Compound & Symmetry & Case & Functional & Remark & Result \\
\hline
hexagonal TaCo6Si6 & P6/mmm, #191 & - & DFT-PBEsol & - & elastic tensor component C33 551.1 GPa; elastic tensor component C44 134.9 GPa; polycrystalline Poisson's ratio ν (Hill average) 0.235; isotropic aggregate V_P 7.473 km s⁻¹; S-wave velocity of the polycrystalline material 4.397 km s⁻¹; Debye temperature derived from elastic moduli 643.8 K \\
monoclinic Mg2Cd2S3Se & Cm, #8 & (010) surface, 10.3 Å thick film & DFT-HSE06 & - & calculated VBM–CBM gap 3.17 eV \\
monoclinic BaSrSn2Se4 & P2/m, #10 & Ag incorporated on the Sn sublattice (site 1 of 2), substituted fraction x = 1/8 & DFT-PBEsol & doubtful: the moment doesn't fit the electron count, so bands are partly filled on this k-mesh & net magnetic moment of the simulation cell (spin only) 0.584 μB; largest single-site spin moment (m_max) 0.041 μB \\
tetragonal LaRuSn3 & I4mm, #107 & - & PET-OMat-S (machine-learned potential) & - & Voigt–Reuss–Hill shear modulus 24.07 GPa; Hill-averaged Young's modulus 65.01 GPa; elastic tensor component C11 102.4 GPa; elastic tensor component C12 50.86 GPa; elastic tensor component C13 58.95 GPa; elastic tensor component C33 110.9 GPa \\
tetragonal MnRh5In4 & P4/mmm, #123 & - & HSE03 & - & DOS within ~0.2 eV of E_F 0.215 states/eV per atom; near-E_F spin polarization 6.75 %; largest single-site spin moment (m_max) 4.268 μB \\
trigonal InGaAl4P6 & P3m1, #156 & neutral vacancy on the P sublattice (site 4 of 6), 48-atom supercell, referenced to the pure elements & DFT-HSE06 & doubtful: it includes the strain energy of another functional's geometry & E_form 4.47 eV \\
Ga2Se5 & C2/m & - & r2SCAN+D4 & - & calculated VBM–CBM gap 1.43 eV \\
Sn3PtS8 & P2/m & - & SevenNet-l3i5+D3(BJ) (machine-learned potential) & - & lowest zone-center optical phonon frequency (negative if imaginary) 47.89 cm^-1 \\
orthorhombic Au2CuSn3 & Cmcm, #63 & - & MS-B86bl & - & DOS within ~0.4 eV of E_F 0.375 states/eV per atom \\
normal spinel nickel aluminate & - & - & DFT-PBEsol & doubtful: the cells may differ in a second way, such as a distortion that only some of them made, so their differences needn't come from the stated change & DOS within ~0.4 eV of E_F 0.431 states/eV per atom \\
tetragonal NbRh2Al & P4/mmm, #123 & (110) surface, 4.1 Å thick film & DFT (LDA) & - & DOS within ~0.2 eV of E_F 0.981 states/eV per atom \\
monoclinic CsSiTe3 & Cc, #9 & Bi incorporated on the Te sublattice (site 2 of 6), substituted fraction x = 1/24 & DD-r2SCANH & doubtful: a hybrid seldom loses a moment, so this one has probably kept a false state from its start & calculated widest band gap in the vicinity of the Fermi level 1.296 eV; calculated energy gap between occupied and unoccupied states 0.000 eV; net magnetic moment of the simulation cell (spin only) 0.000 μB; largest single-site spin moment (m_max) 0.000 μB \\